DFT results

At the r2SCAN level, Pb2CrReO6 in Fm-3m (remark: doubtful) shows a DOS within ~0.2 eV of EF of 0.254 states/eV per atom, a spin polarization ratio near the Fermi energy of -100 % and a largest local spin magnetic moment μ_spin of 2.597 Bohr magnetons.
According to MS0, In5N2PAs2 in R3m has a DOS within ~0.2 eV of EF of 0.079 states/eV per atom.
According to r2SCAN, Y4Co3Zn in Pmm2 ((010) biaxial strain, ε = -0.5%) (remark: doubtful: it relaxed to a cell whose proportions differ from the given one's by over 8%) has a DOS within ~0.2 eV of EF of 0.696 states/eV per atom, a spin polarization ratio near the Fermi energy of -24.37 %, a largest local spin magnetic moment μ_spin of 1.576 Bohr magnetons, a strain-induced change in total energy of 0.301 meV atom⁻¹ and a direction-averaged in-plane stress σip (positive for tension) of -0.475 GPa.
At the PBEsol level, BaPbBi2 in Cmcm (in the BaSnBi2 lattice) (remark: doubtful) shows a DOS within ~0.2 eV of EF of 0.404 states/eV per atom.
According to PBEsol, Pb3CdSe4 in P4/mmm (uniaxially strained by -3% along [110]) has a DOS within ~0.2 eV of EF of 0.044 states/eV per atom, a strain-induced change in total energy of 11.31 meV atom⁻¹ and a uniaxial tensile stress (negative in compression) of -4.599 GPa.
According to HSE06, Pd2CuIn in P4/mmm has a DOS within ~0.2 eV of EF of 0.167 states/eV per atom and a Fermi velocity averaged over the Fermi surface of 6.916 10⁵ m/s.
According to PBEsol, MgZrNi4 in F-43m has a DOS within ~0.2 eV of EF of 0.599 states/eV per atom, a GH of 79.87 GPa, a Hill-averaged Young's modulus of 207.1 GPa, an elastic stiffness constant C11 of 249.3 GPa, an elastic stiffness constant C12 of 129.4 GPa and an elastic stiffness constant C44 of 96.79 GPa.
At the r2SCAN level, V2TaGe6 in C222 shows a DOS within ~0.2 eV of EF of 0.471 states/eV per atom.
According to HSE06, MgAgPt3Si in R3m has a DOS within ~0.2 eV of EF of 0.224 states/eV per atom.
At the r2SCAN level, Sc3BiN in Pm-3m shows a DOS within ~0.2 eV of EF of 0.795 states/eV per atom, a GH of 50.98 GPa, a Hill-averaged Young's modulus of 132.1 GPa, an elastic stiffness constant C11 of 171.4 GPa, an elastic stiffness constant C12 of 75.49 GPa and an elastic stiffness constant C44 of 53.11 GPa.
According to r2SCAN, IrCuZnGa in I-4m2 ((001) biaxial strain, ε = +2.4%) has a DOS within ~0.2 eV of EF of 0.331 states/eV per atom, a Fermi velocity averaged over the Fermi surface of 7.435 10⁵ m/s, a strain-induced change in total energy of 5.790 meV atom⁻¹ and a direction-averaged in-plane stress σip (positive for tension) of 2.129 GPa.
According to PBEsol, Ba2Cd4InSi3 in P-4m2 (on the lattice of Ba2Ag4InSi3) has a DOS within ~0.2 eV of EF of 0.308 states/eV per atom.
At the SCAN+rVV10 level, NiIr5 in Cmmm shows a DOS within ~0.2 eV of EF of 1.208 states/eV per atom.
At the mBEEF level, Ni8Ag in I4/mmm (remark: doubtful: the run may have ended in a false, metastable or unconverged electronic or spin state) shows a DOS within ~0.2 eV of EF of 0.741 states/eV per atom, a spin polarization ratio near the Fermi energy of -61.71 % and a largest local spin magnetic moment μ_spin of 0.822 Bohr magnetons.
According to LDA, hexagonal TaB2 (uniaxially strained by +3.6% along [11-20]) has a DOS within ~0.2 eV of EF of 0.332 states/eV per atom and a Fermi velocity averaged over the Fermi surface of 8.584 10⁵ m/s.
At the HISS level, LaRuSi2 in Cmcm shows a DOS within ~0.2 eV of EF of 0.306 states/eV per atom.
At the HSE06 level, AuSi4Sb2 in C2/m ((001) biaxial strain, ε = +1%) shows a DOS within ~0.2 eV of EF of 0.248 states/eV per atom, a strain-induced change in total energy of 2.244 meV atom⁻¹ and a direction-averaged in-plane stress σip (positive for tension) of 1.615 GPa.
According to LDA, K2TcF6 in P-3m1 (in the Ag2TcF6 lattice) (remark: doubtful: the average over energy may be far from the value at the Fermi level itself, and can even change the other way) has a DOS within ~0.2 eV of EF of 1.612 states/eV per atom.
According to r2SCAN, Fe3GeN in Cmcm has a DOS within ~0.2 eV of EF of 0.611 states/eV per atom, a spin polarization ratio near the Fermi energy of -47.33 % and a largest local spin magnetic moment μ_spin of 2.159 Bohr magnetons.
According to SOGGA11, YC in Cmcm has a DOS within ~0.2 eV of EF of 0.421 states/eV per atom and a Fermi velocity averaged over the Fermi surface of 4.927 10⁵ m/s.
At the PBEsol level, TaNbVN3 in P3m1 (under biaxial strain of +1.5% in the (0001) plane, other dimensions fixed) shows a DOS within ~0.2 eV of EF of 0.144 states/eV per atom, a strain-induced change in total energy of 10.77 meV atom⁻¹ and a direction-averaged in-plane stress σip (positive for tension) of 11.67 GPa.
According to r2SCAN, CuPtCo2O4 in P2/m has a DOS within ~0.2 eV of EF of 0.269 states/eV per atom.
At the PBEsol level, IrCu7 in P4/mmm (under +1.8% shear between [100] and [001]) shows a DOS within ~0.2 eV of EF of 0.474 states/eV per atom, a strain-induced change in total energy of 1.200 meV atom⁻¹ and a shear component of the stress tensor of 1.810 GPa.
At the r2SCAN+rVV10 level, Ta5W4Mo in P4/mmm shows a DOS within ~0.2 eV of EF of 0.685 states/eV per atom.
At the PBEsol level, WNbV2C3 in R3m shows a DOS within ~0.2 eV of EF of 0.531 states/eV per atom.
According to r2SCAN, Lu5Ru4In in P4/mmm has a DOS within ~0.2 eV of EF of 0.576 states/eV per atom, a GH of 51.63 GPa, a Hill-averaged Young's modulus of 133.4 GPa, an elastic stiffness constant C11 of 208.9 GPa, an elastic stiffness constant C12 of 69.11 GPa and an elastic stiffness constant C13 of 73.14 GPa.
At the SCAN+rVV10 level, Heusler MnPd2In shows a DOS within ~0.2 eV of EF of 0.400 states/eV per atom, a Fermi velocity averaged over the Fermi surface of 8.629 10⁵ m/s, a spin polarization ratio near the Fermi energy of -16.53 % and a largest local spin magnetic moment μ_spin of 4.149 Bohr magnetons. Experiment gives MnPd2In (Fm-3m) an ordered moment of 4.3 μB (cubic, for Mn, 4.2 K).
According to HSE06, CeZnGe in P63/mmc has a DOS within ~0.2 eV of EF of 0.469 states/eV per atom, a spin polarization ratio near the Fermi energy of -34.45 % and a largest local spin magnetic moment μ_spin of 1.153 Bohr magnetons.
At the rev-vdW-DF2 level, alpha-CTa2 in P-3m1 (at a pressure of 2.5 GPa) shows a DOS within ~0.2 eV of EF of 0.236 states/eV per atom and a Fermi velocity averaged over the Fermi surface of 4.627 10⁵ m/s.
According to MS1, AgAuGaBO4 in I-4 has a DOS within ~0.2 eV of EF of 0.372 states/eV per atom.
According to BEEF-vdW, Pd7Pb in Fm-3m has a DOS within ~0.2 eV of EF of 1.361 states/eV per atom.
At the LDA level, InPbSb in P63mc (in the InSnSb lattice) shows a DOS within ~0.2 eV of EF of 0.396 states/eV per atom.